DFT results

[LDA] B2 cobalt aluminide, Ru atom occupying a Co lattice site, site fraction 1/16: density of states within about 0.4 eV of the Fermi level = 0.426 states/eV per atom
[r²SCAN] Sc3RhPt3 (space group R-3), Zr substituting for Sc, 3.33% Zr: density of states within about 0.4 eV of the Fermi level = 0.469 states/eV per atom